Calculated properties

With PBE0@PBE, we obtain for ZnGeO₂ in C2/m a calculated Eg of 3.17 eV.

Calculations on Ti₂CuAl in Cmmm (+3.6% uniaxial deformation along [100]) with r2SCAN yield a calculated Eg of 0.00 eV.